DFT results

amorphous HfO2 with 6.7 OH per nm², tetrakis(dimethylamido)hafnium adsorbed on a full inhibitor layer of pinacolborane (bound by HBpin + H* → BC6H12O2* + H2; 3.3 per nm²), less one molecule per cell,, 1.19 nm² cell / ωB97M-V//r2SCAN+rVV10 (remark: not checked against measurements; one patch of a glass that a learned potential made) / molecular adsorption energy, E(surface + molecule) − E(surface) − E(molecule): -1.08 eV
amorphous SiO2 with 4.1 OH per nm², reaction Ru(tmm)(CO)3 → Ru(tmm)(CO)2* + CO (Ru(tmm)(CO)3 = tricarbonyl(trimethylenemethane)ruthenium) at a full inhibitor layer of octylphosphonic acid (bound by OctPO3H2 + OH* → PC8H18O3* + H2O; 4.1 per nm²), less one molecule per cell,, 1.45 nm² cell, gas at 10 Pa / transition-state theory on ωB97M-V//r2SCAN+rVV10 (remark: not checked against measurements; a higher saddle may lie on the way; from a constrained structure, not a true saddle; one patch of a glass that a learned potential made; the reference layer relaxed to a lower form; the slab has a lower form; with estimated vibrations) / log10 of the surface reaction rate constant relative to the adsorbed state, k in s⁻¹, T = 250 °C: -9.9
TiN(111), with a full layer of O in the places of the next N, and H on one O in three, carrying the product of Ru(chd)(CO)3 → Ru(chd)(CO)2* + CO, reaction Ru(chd)(CO)2* + H2 → Ru(chd)(CO)2(H2) (which leaves the surface), 0.93 nm² periodic slab, gas held at 10 Pa / transition-state theory on optB88-vdW//r2SCAN+rVV10 (remark: not checked against measurements) / log10(net TOF / s⁻¹) at 150 °C, without competing reactions: -1.7 / log10(net TOF / s⁻¹) at 250 °C, without competing reactions: -0.5 / log10(net TOF / s⁻¹) at 350 °C, without competing reactions: 0.2 / log10(net TOF / s⁻¹) at 450 °C, without competing reactions: 0.7